DFT results

LaIrAu (P$\bar{6}$m2) by r2SCAN meta-GGA -> mean density of states in a window of roughly ±0.2 eV centred on E$_F$ 0.967 states/eV per atom, Fermi-surface average of v$_F$ 2.685 10⁵ m/s, Drude plasma energy ħω_p averaged over directions 3.328 eV, Drude plasma frequency for light polarized in the basal plane 3.520 eV, ħω_p,c 2.906 eV, orientation-averaged ρλ product 15.34 10⁻¹⁶ Ω m²
ZrV$_2$Al$_2$ (P4/mbm), on the lattice of ZrTi2Al2 by vdW-DF2 -> mean density of states in a window of roughly ±0.2 eV centred on E$_F$ 1.117 states/eV per atom
Sr$_2$TiNbO$_6$ (I4/m) by DFT (PBEsol) -> mean density of states in a window of roughly ±0.2 eV centred on E$_F$ 0.212 states/eV per atom, VRH shear modulus G 70.01 GPa, E$_{VRH}$ 185.8 GPa, C$_{11}$ 291.0 GPa, C$_{12}$ 111.0 GPa, C$_{13}$ 113.1 GPa
CoNi$_4$Al$_5$ (P4/mmm) by HSE06 hybrid DFT -> mean density of states in a window of roughly ±0.2 eV centred on E$_F$ 0.285 states/eV per atom
RaAu$_2$Br$_6$ (Immm) by DFT (PBEsol) -> mean density of states in a window of roughly ±0.2 eV centred on E$_F$ 0.308 states/eV per atom, VRH shear modulus G 7.91 GPa, E$_{VRH}$ 21.69 GPa, Poisson's ratio (Hill) 0.370, polycrystalline longitudinal sound velocity 2.420 km s⁻¹, polycrystalline transverse sound velocity 1.098 km s⁻¹
In$_5$N$_4$As (Imm2) by r²SCAN+rVV10 -> mean density of states in a window of roughly ±0.2 eV centred on E$_F$ 0.082 states/eV per atom
LaCd2SnGe (I4mm) by DFT-LDA -> mean density of states in a window of roughly ±0.2 eV centred on E$_F$ 0.306 states/eV per atom
WIrTiAl (F$\bar{4}$3m) by OFR2 -> mean density of states in a window of roughly ±0.2 eV centred on E$_F$ 0.933 states/eV per atom, Fermi-surface average of v$_F$ 3.242 10⁵ m/s, spin polarisation near the Fermi level -17.55 %, maximum local spin moment 0.789 μ_B
InGa$_2$BSb$_4$ (Pm), +2% biaxial strain in the (001) plane by DFT (PBEsol) (remark: doubtful: the average over energy may be far from the value at the Fermi level itself, and can even change the other way) -> mean density of states in a window of roughly ±0.2 eV centred on E$_F$ 0.074 states/eV per atom
K$_3$ZnF$_6$ (P$\bar{1}$), +1.5% biaxial strain in the (001) plane by DFT (PBEsol) (remark: doubtful: a missing or small moment may come from starting with too little spin, or none) -> mean density of states in a window of roughly ±0.2 eV centred on E$_F$ 1.007 states/eV per atom
CaIr$_2$SiGe (I4mm) by LAK -> mean density of states in a window of roughly ±0.2 eV centred on E$_F$ 0.251 states/eV per atom
WCoCuAl (P4mm) by HSE06 hybrid DFT -> mean density of states in a window of roughly ±0.2 eV centred on E$_F$ 0.321 states/eV per atom, Fermi-surface average of v$_F$ 5.884 10⁵ m/s
Ta$_2$CrTiMn$_2$ (C2/m) by r2SCAN meta-GGA (remark: doubtful) -> mean density of states in a window of roughly ±0.2 eV centred on E$_F$ 0.633 states/eV per atom, spin polarisation near the Fermi level 36.55 %, maximum local spin moment 2.332 μ_B
BaCaAu$_2$Ag$_2$ (P$\bar{3}$m1), at 8 GPa by r²SCAN+D3(BJ) -> mean density of states in a window of roughly ±0.2 eV centred on E$_F$ 0.298 states/eV per atom
CaRuAl2 (P4/mmm) by optB88-vdW -> mean density of states in a window of roughly ±0.2 eV centred on E$_F$ 0.360 states/eV per atom, Fermi-surface average of v$_F$ 4.573 10⁵ m/s
TaV$_2$S$_5$Se (P3m1) by DFT-LDA (remark: doubtful: the cells may be in different spin or electronic states, so their differences needn't come from the stated change) -> mean density of states in a window of roughly ±0.2 eV centred on E$_F$ 0.925 states/eV per atom
Mg$_6$Ag$_2$Pd (P$\bar{3}$m1), on the lattice of Mg6Rh2Pd by rMS-RPBEl -> mean density of states in a window of roughly ±0.2 eV centred on E$_F$ 0.284 states/eV per atom
Y$_2$NBi (P4/nmm), -1% biaxial strain in the (110) plane by r²SCAN+SOC -> mean density of states in a window of roughly ±0.2 eV centred on E$_F$ 0.071 states/eV per atom, strain energy E$_s$ 2.779 meV/atom, avg. in-plane stress (+ = tension) -1.957 GPa
HfZr$_2$N (C2), +1% uniaxial strain along [100] by HSE06 hybrid DFT -> mean density of states in a window of roughly ±0.2 eV centred on E$_F$ 0.234 states/eV per atom, strain energy E$_s$ 1.115 meV/atom, stress along the uniaxial loading direction (positive for tension) 1.976 GPa
AuPd$_2$In$_3$ (P4/mmm) by WC -> mean density of states in a window of roughly ±0.2 eV centred on E$_F$ 0.308 states/eV per atom
NiGaO$_3$ (P6$_3$/mmc) by optB86b-vdW -> mean density of states in a window of roughly ±0.2 eV centred on E$_F$ 0.266 states/eV per atom, spin polarisation near the Fermi level 98.80 %, maximum local spin moment 0.753 μ_B
HfAuCu$_4$ (F$\bar{4}$3m), -1% biaxial strain in the (001) plane by r2SCAN meta-GGA -> mean density of states in a window of roughly ±0.2 eV centred on E$_F$ 0.493 states/eV per atom, strain energy E$_s$ 2.456 meV/atom, avg. in-plane stress (+ = tension) -2.949 GPa
ZrScInAl (I4/mmm) by DFT (PBEsol) -> mean density of states in a window of roughly ±0.2 eV centred on E$_F$ 0.849 states/eV per atom
Hf2ZrRh (P4/mmm) by rSCAN -> mean density of states in a window of roughly ±0.2 eV centred on E$_F$ 0.906 states/eV per atom
TaGe$_2$ (Fddd) by GAM (remark: doubtful: it relaxed to a cell whose proportions differ from the given one's by over 8%) -> mean density of states in a window of roughly ±0.2 eV centred on E$_F$ 0.411 states/eV per atom
Hf$_3$S$_2$Se$_3$Te (P3m1), -2.4% biaxial strain in the (0001) plane, other dimensions held by rVV10 -> mean density of states in a window of roughly ±0.2 eV centred on E$_F$ 0.196 states/eV per atom, strain energy E$_s$ 11.25 meV/atom, avg. in-plane stress (+ = tension) -3.155 GPa
Zr$_2$BTe (R$\bar{3}$m) by SOGGA -> mean density of states in a window of roughly ±0.2 eV centred on E$_F$ 0.455 states/eV per atom, Fermi-surface average of v$_F$ 4.855 10⁵ m/s
AlBAsSb (R3m), at 8 GPa by r2SCAN meta-GGA -> mean density of states in a window of roughly ±0.2 eV centred on E$_F$ 0.266 states/eV per atom, Fermi-surface average of v$_F$ 10.47 10⁵ m/s
Pt2Cu (C2/c) by OFR2 -> mean density of states in a window of roughly ±0.2 eV centred on E$_F$ 1.120 states/eV per atom
MoAlN$_2$ (I4$_1$/amd) by r2SCAN meta-GGA -> mean density of states in a window of roughly ±0.2 eV centred on E$_F$ 0.328 states/eV per atom
ZrZnSi (P$\bar{6}$m2) by AM05 -> mean density of states in a window of roughly ±0.2 eV centred on E$_F$ 0.163 states/eV per atom, Fermi-surface average of v$_F$ 4.709 10⁵ m/s
YTiN$_2$ (R$\bar{3}$m) by r²SCAN+D3(BJ)-ATM -> mean density of states in a window of roughly ±0.2 eV centred on E$_F$ 0.319 states/eV per atom, Fermi-surface average of v$_F$ 5.889 10⁵ m/s